First-principles data

[HSE06@PBE] B6P in R-3m, rhombohedral, +1.2% (0001) biaxial strain: computed energy band gap = 3.21 eV; vs experiment: unstrained B6P (R-3m): band gap 3.3 eV (300 K, indirect)
[vdW-DF-cx] WMoN in I-4m2, tetragonal, cell parameters taken from TiMoN: computed energy band gap = 0.00 eV